formula & case & theory & remark & result \\
\hline
reaction Ir(C2H4)2(Cp)* → Ir(C2H4)(Cp)* + C2H4* on Ir(111) precovered with 5.6 CO per nm² & 1.61 nm² cell & harmonic transition-state theory on rev-vdW-DF2 & this method missed its lab check on clean surfaces' barriers; DFT didn't follow the whole path; may be too fast, as any rise to the separated fragments isn't counted & log₁₀ of the forward rate constant kf (s⁻¹) at 200 °C -2.4; log₁₀ of the forward rate constant kf (s⁻¹) at 300 °C 0.1; log₁₀ of the forward rate constant kf (s⁻¹) at 400 °C 1.8; log₁₀ of the reaction probability per gas-surface collision at 300 °C, without blocking by the layer -10.1 \\
reaction Co(tmeda)Cl2* → Co(tmeda)Cl* + Cl* on Si-terminated CoSi2(111) & tmeda: tetramethylethylenediamine & harmonic transition-state theory on RPBE//rev-vdW-DF2 & - & log₁₀ of the forward rate constant kf (s⁻¹) at 200 °C 11.9; log₁₀ of the forward rate constant kf (s⁻¹) at 300 °C 12.0; log₁₀ of the forward rate constant kf (s⁻¹) at 400 °C 12.1; log10 of the backward rate constant in site⁻¹ s⁻¹ at 300 °C and unit coverages 9.1; log10 of the reaction probability per gas-surface collision at 300 °C -5.2 \\
the reaction MoF6* + Si* → MoF5* + SiF* on Mo/Si-terminated tetragonal MoSi2(110) & - & harmonic transition-state theory on rev-vdW-DF2 & this method missed its lab check on barriers; a lower path, on which other bonds change too, may exist; the barrier may be too low, as DFT didn't follow the whole path & log10 of the forward reaction rate per site in s⁻¹ at unit coverages and 200 °C 5.3; log10 of the forward reaction rate per site in s⁻¹ at unit coverages and 300 °C 6.7; log10 of the forward reaction rate per site in s⁻¹ at unit coverages and 400 °C 7.7; log10 of the backward rate constant in site⁻¹ s⁻¹ at 300 °C and unit coverages -9.5 \\
dissociation of adsorbed CH2C(O)CHCC into adsorbed CHC(O)CHCC and H on the Al/Ru-terminated RuAl(110) surface & - & harmonic transition-state theory on RPBE//rev-vdW-DF2 & - & log₁₀ of the forward rate constant kf (s⁻¹) at 200 °C 5.3; log₁₀ of the forward rate constant kf (s⁻¹) at 300 °C 6.7; log₁₀ of the forward rate constant kf (s⁻¹) at 400 °C 7.6; log10 of the backward rate constant in site⁻¹ s⁻¹ at 300 °C and unit coverages 7.2 \\
Al(C2H5)3I* → Al(C2H5)3* + I* on the Al-terminated D0₂₃ ZrAl3(110) surface & - & harmonic transition-state theory on rev-vdW-DF2 & this method missed its lab check on barriers; only an estimate, as no saddle converged & log₁₀ of the forward rate constant kf (s⁻¹) at 200 °C 5.1; log₁₀ of the forward rate constant kf (s⁻¹) at 300 °C 6.4; log₁₀ of the forward rate constant kf (s⁻¹) at 400 °C 7.3; log10 of the backward rate constant in site⁻¹ s⁻¹ at 300 °C and unit coverages 3.0 \\
the reaction Ni(dmap)2* → Ni(CH3N(CH3)CH2C(CH3)O)(dmap)* + H* on Ni/Si-terminated NiSi(111) & dmap: 1-dimethylamino-2-propoxide & harmonic transition-state theory on rev-vdW-DF2 & this method missed its lab check on barriers & log₁₀ of the forward rate constant kf (s⁻¹) at 200 °C -5.7; log₁₀ of the forward rate constant kf (s⁻¹) at 300 °C -2.5; log₁₀ of the forward rate constant kf (s⁻¹) at 400 °C -0.2; log10 of the backward rate constant in site⁻¹ s⁻¹ at 300 °C and unit coverages 2.0 \\
the reaction Ni(CH2CHCH2)(Cp)* → Ni(CH2CHCH2)* + (Cp)* on Al-terminated NiAl(100) & - & harmonic transition-state theory on optB88-vdW//rev-vdW-DF2 & the same calculation in rev-vdW-DF2 missed its lab check on barriers & log₁₀ of the forward rate constant kf (s⁻¹) at 200 °C 10.5; log₁₀ of the forward rate constant kf (s⁻¹) at 300 °C 10.9; log₁₀ of the forward rate constant kf (s⁻¹) at 400 °C 11.2; log10 of the backward rate constant in site⁻¹ s⁻¹ at 300 °C and unit coverages 1.0; log10 of the reaction probability per gas-surface collision at 300 °C 0.0 \\
TiCl4* + H* -> TiCl3* + HCl* on Si/Ti-terminated Ti5Si3 (0001) & - & harmonic transition-state theory on r²SCAN+rVV10//rev-vdW-DF2 & the same calculation in rev-vdW-DF2 missed its lab check on barriers; run without spin, with rev-vdW-DF2's change with spin added; the program warned about an electronic state; a much lower path may exist; the path's real top is probably higher; only an estimate, as no saddle converged & log10 of the forward reaction rate per site in s⁻¹ at unit coverages and 200 °C -15.1; log10 of the forward reaction rate per site in s⁻¹ at unit coverages and 300 °C -10.0; log10 of the forward reaction rate per site in s⁻¹ at unit coverages and 400 °C -6.4; log10 of the backward rate constant in site⁻¹ s⁻¹ at 300 °C and unit coverages 1.9 \\
reaction Co(iPr-amd)2* → Co(CH3CH(CH2)NC(CH3)NCH(CH3)CH3)(iPr-amd)* + H* on Co/Si-terminated CoSi(100) precovered with 14.1 Si per nm² & 1.56 nm² cell, iPr-amd: N,N'-diisopropylacetamidinate & harmonic transition-state theory on RPBE//rev-vdW-DF2 & the surface itself rearranges; DFT didn't follow the whole path; may be too fast, as any rise to the separated fragments isn't counted; may be bound too weakly, as this method favours another spin; the reactant is unbound in this method, so this means little & log₁₀ of the forward rate constant kf (s⁻¹) at 200 °C -9.7; log₁₀ of the forward rate constant kf (s⁻¹) at 300 °C -5.8; log₁₀ of the forward rate constant kf (s⁻¹) at 400 °C -3.0 \\
reaction Hf(N(CH3)2)4(NH2)* → Hf(HN(CH3)2)(N(CH3)2)3(NH)* on Hf/N-terminated HfN(100) & - & harmonic transition-state theory on optB88-vdW//rev-vdW-DF2 & the same calculation in rev-vdW-DF2 missed its lab check on barriers & log₁₀ of the forward rate constant kf (s⁻¹) at 200 °C 0.6; log₁₀ of the forward rate constant kf (s⁻¹) at 300 °C 2.6; log₁₀ of the forward rate constant kf (s⁻¹) at 400 °C 4.0; log10(k_−1/s⁻¹), reverse step, T = 300 °C 3.6 \\
CO* elimination from Rh(acac)(CO)2* to Rh(acac)(CO)* on Rh(211) precovered by 4.5 Si per nm² & 1.78 nm² cell, acac: acetylacetonate & harmonic transition-state theory on r²SCAN+rVV10//rev-vdW-DF2 & the same calculation in rev-vdW-DF2 missed its lab check on clean surfaces' barriers; the slab's lower magnetic state isn't used; may be too fast, as any rise to the separated fragments isn't counted & log₁₀ of the forward rate constant kf (s⁻¹) at 200 °C 3.5; log₁₀ of the forward rate constant kf (s⁻¹) at 300 °C 4.9; log₁₀ of the forward rate constant kf (s⁻¹) at 400 °C 5.9; log10 of the reaction probability per gas-surface collision at 300 °C 0.0 \\
reaction CH2C(O)CHC(CH2)O* + O* → CH2C(O)CHC(CH)O* + OH* on the Pt(111) surface & - & harmonic transition-state theory on rev-vdW-DF2 & this method missed its lab check on barriers & log10 of the forward reaction rate per site in s⁻¹ at unit coverages and 200 °C -2.6; log10 of the forward reaction rate per site in s⁻¹ at unit coverages and 300 °C 0.1; log10 of the forward reaction rate per site in s⁻¹ at unit coverages and 400 °C 2.1; log10 of the backward rate constant in site⁻¹ s⁻¹ at 300 °C and unit coverages 0.8 \\
the reaction MoCl4* → MoCl3* + Cl* on Mo(110) precovered with 10.7 NH per nm² & 1.12 nm² cell & harmonic transition-state theory on r²SCAN+rVV10//rev-vdW-DF2 & the same calculation in rev-vdW-DF2 missed its lab check on clean surfaces' barriers; an adsorbed state may be short-lived; may be too fast, as any rise to the separated fragments isn't counted & log₁₀ of the forward rate constant kf (s⁻¹) at 200 °C 12.5; log₁₀ of the forward rate constant kf (s⁻¹) at 300 °C 12.5; log₁₀ of the forward rate constant kf (s⁻¹) at 400 °C 12.5 \\
reaction Ti(N(CH3)2)2Cl2* → Ti(CH3NCH2)(N(CH3)2)Cl2* + H* on Si-terminated C54-TiSi2(111) precovered with 17.6 Ti per nm² & 1.36 nm² cell & harmonic transition-state theory on r²SCAN+rVV10//rev-vdW-DF2 & the same calculation in rev-vdW-DF2 missed its lab check on clean surfaces' barriers; the program warned about an electronic state; an adsorbed state may be short-lived; it may split as it lands; may be too fast, as any rise to the separated fragments isn't counted & log₁₀ of the forward rate constant kf (s⁻¹) at 200 °C 9.4; log₁₀ of the forward rate constant kf (s⁻¹) at 300 °C 10.1; log₁₀ of the forward rate constant kf (s⁻¹) at 400 °C 10.5 \\
reaction TiF4* → TiF3* + F* on Al-terminated γ-TiAl(110) precovered with 8.8 H per nm² & 1.37 nm² cell & harmonic transition-state theory on r²SCAN+rVV10//rev-vdW-DF2 & the same calculation in rev-vdW-DF2 missed its lab check on clean surfaces' barriers; the slab's lower magnetic state isn't used; may be too fast, as any rise to the separated fragments isn't counted & log₁₀ of the forward rate constant kf (s⁻¹) at 200 °C -0.7; log₁₀ of the forward rate constant kf (s⁻¹) at 300 °C 1.8; log₁₀ of the forward rate constant kf (s⁻¹) at 400 °C 3.5; log₁₀ of the reaction probability per gas-surface collision at 300 °C, without blocking by the layer 0.0 \\
reaction hfac* → CF2C(O)CHC(CF3)O* + F* on Al/Cu-terminated η2-CuAl(001) (axes b < c < a) & hfac: hexafluoroacetylacetonate & harmonic transition-state theory on RPBE//rev-vdW-DF2 & - & log₁₀ of the forward rate constant kf (s⁻¹) at 200 °C 12.0; log₁₀ of the forward rate constant kf (s⁻¹) at 300 °C 12.1; log₁₀ of the forward rate constant kf (s⁻¹) at 400 °C 12.1; log10 of the backward rate constant in site⁻¹ s⁻¹ at 300 °C and unit coverages -6.6 \\
surface step HCOOH* → HCO* + OH* on Ru (0001) precovered by 1.3 (Cp) per nm² & 1.59 nm² cell & harmonic transition-state theory on rev-vdW-DF2 & this method missed its lab check on clean surfaces' barriers & log₁₀ of the forward rate constant kf (s⁻¹) at 200 °C 10.2; log₁₀ of the forward rate constant kf (s⁻¹) at 300 °C 10.5; log₁₀ of the forward rate constant kf (s⁻¹) at 400 °C 10.8 \\
cleavage of SiCHCH2* into CH2CH* and Si* on the Al/Cu-terminated (101) surface of θ-phase CuAl2 & - & harmonic transition-state theory on rev-vdW-DF2 & this method missed its lab check on barriers & log₁₀ of the forward rate constant kf (s⁻¹) at 200 °C 4.9; log₁₀ of the forward rate constant kf (s⁻¹) at 300 °C 6.3; log₁₀ of the forward rate constant kf (s⁻¹) at 400 °C 7.4; log10 of the backward rate constant in site⁻¹ s⁻¹ at 300 °C and unit coverages 4.7 \\
Si3H8_ads + Br_ads → SiH3SiH2SiH2_ads + HBr_ads on the Si-terminated tetragonal WSi2(112) surface pre-covered by 6.4 bromine atoms per square nanometre & 1.24 nm² cell & harmonic transition-state theory on rev-vdW-DF2 & this method missed its lab check on clean surfaces' barriers; the surface itself rearranges; the layer rearranges into a higher form than its reference, and a lower one may exist; the layer has a lower arrangement that the search missed; the barrier may be too high, as the path starts above the reactants' lowest state & log10 of the forward reaction rate per site in s⁻¹ at unit coverages and 200 °C -11.8; log10 of the forward reaction rate per site in s⁻¹ at unit coverages and 300 °C -7.7; log10 of the forward reaction rate per site in s⁻¹ at unit coverages and 400 °C -4.9 \\
the reaction Si2H6* → 2 SiH3* on Si-terminated HfSi(210) (axes b < c < a) & - & harmonic transition-state theory on r²SCAN+rVV10//rev-vdW-DF2 & the same calculation in rev-vdW-DF2 missed its lab check on barriers; an adsorbate has partly split & log₁₀ of the forward rate constant kf (s⁻¹) at 200 °C 6.1; log₁₀ of the forward rate constant kf (s⁻¹) at 300 °C 7.4; log₁₀ of the forward rate constant kf (s⁻¹) at 400 °C 8.2 \\